Calculated properties

compound	space group	case	functional	result
Zr$_6$Si$_2$O$_{15}$F	P1	small pair separation	PET-OMat-S+D3(BJ) (machine-learned potential)	defect pairing energy (negative when pairing is favourable) 2.198 eV
BiGaTeO$_6$	P312	(11$\bar{2}$0) surface, thickness t = 7.8 Å	HSE06	average distance from each atom to its closest neighbor 1.914 angstrom; vertical distance between the film's topmost and bottommost nuclei 7.111 angstrom; shortest nearest-neighbor distance 1.827 angstrom